Computed values

crystal	symmetry	case	functional	remark	result
Na3Mn5O12	R3m	-	a learned potential, on a structure that the potential relaxed and DFT didn't	-	volume by a learned potential, on a structure that it relaxed and DFT didn't 13.93 Å³ per atom; formation energy by a learned potential, on a structure that it relaxed and DFT didn't -1.669 eV per atom; energy above rivals by a learned potential, on a structure that it relaxed and DFT didn't 224 meV per atom
BaSrAlRuO6	F-43m	-	DFT-r2SCAN	-	formation energy -2.56 eV per atom
KAu(IO3)4	P1	-	DFT-r2SCAN	-	formation energy -0.46 eV per atom
γ′-tetranickel nitride	-	-	DFT-PBEsol	-	calculated band gap 0.00 eV
LiSrLaH6	I4mm	-	r2SCANh	-	calculated least direct gap 2.83 eV; density 4.01 g/cm³; energy above competing phases 20 meV/atom
CrVO4-type aluminium orthophosphate	-	temperature: 300	Boltzmann equation in PET-MAD (on a structure that the potential relaxed and DFT didn't)	-	free path beyond which half of the heat is carried at 300 K by the Boltzmann equation in a learned potential 31.7 nm
half-Heusler ThPtSn	-	-	DFT-r2SCAN	-	shear modulus 46 GPa; Young's modulus 122 GPa
LuAlO3	R-3c	-	DFT-HSE06	-	magnetic moment 0.00 μB per atom
BaIr2Al2	I4/mmm	-	DFT-r2SCAN	-	shear modulus 48 GPa; Young's modulus 118 GPa
Mn2Co4GaSb	P4/mmm	-	DFT-r2SCAN	-	volume 12.3 Å³ per atom
zinc hydroxide fluoride	Pnma	-	r2SCAN+rVV10	-	magnetic moment 0.00 μB per atom
Rb2Pb2Se3	I2_13	-	r2SCAN+rVV10	-	volume 38.4 Å³ per atom
ScIrTe	F-43m	-	DFT-PBE	-	density 9.50 g/cm³; cohesive energy 5.51 eV/atom; states at Fermi level 0.02 per eV per atom
Cs2Zn3Si2Se8	C2	-	r2SCAN+rVV10	-	density 4.95 g/cm³; energy above competing phases 76 meV/atom; cohesive energy 3.38 eV/atom
LiAg3Ru2O6	C2/m	-	DFT-PBE	-	largest atomic moment 1.03 μB; magnetisation 0.00 T; size of the spin polarisation at Fermi level 0.0 %; lead of parallel spins over the best other order -6 meV per magnetic atom
K3AuSe2	R-3c	-	DFT-PBE	-	calculated least direct gap 2.17 eV
MnGeTe3	R3m	-	r2SCAN+rVV10	-	magnetic moment 0.65 μB per atom
AcSe	P6_3/mmc	-	r2SCAN+rVV10	-	formation energy -2.15 eV per atom
K11Nd2As3	P-3m1	-	DFT-r2SCAN	4f levels left out	calculated band gap 0.00 eV
MnCrO3(OH)	P2_1	-	r2SCAN+rVV10	-	magnetic moment 0.00 μB per atom
ThCr2Si2-type NpCo2Si2	-	-	DFT-r2SCAN	-	density 9.27 g/cm³; energy above competing phases -66 meV/atom; cohesive energy 5.23 eV/atom; states at Fermi level 0.51 per eV per atom
LiTlMgTe2	Pmm2	-	DFT-r2SCAN	-	density 5.32 g/cm³; cohesive energy 2.84 eV/atom
Ba4Sb2O	I4mm	-	DFT-r2SCAN	-	formation energy -1.79 eV per atom
Ti4H3	I41/amd	-	DFT-r2SCAN	-	density 4.17 g/cm³; cohesive energy 4.00 eV/atom; states at Fermi level 0.70 per eV per atom
tricadmium diphosphide	P4_2/nmc	-	r2SCAN+rVV10	-	formation energy -0.09 eV per atom
LiHfPtIn	F-43m	-	rev-vdW-DF2	-	magnetic moment 0.00 μB per atom
CmBO3	P2_12_12_1	-	r2SCAN+rVV10	-	formation energy -3.19 eV per atom
Ni3BiSbS2	R-3m	-	DFT-r2SCAN	-	magnetic moment 0.00 μB per atom
potassium tetrafluoropalladate(II)	C2/m	-	DFT-r2SCAN	-	density 3.60 g/cm³; energy above competing phases -37 meV/atom; cohesive energy 3.72 eV/atom
NaPr2OsO6	P2_1/c	-	DFT-r2SCAN	-	density 7.42 g/cm³; energy above competing phases -38 meV/atom
TmAu3	Cmcm	-	DFT-PBE	-	formation energy -0.71 eV per atom
Tl2CuF4	I4/mmm	-	r2SCAN+rVV10	-	volume 16.4 Å³ per atom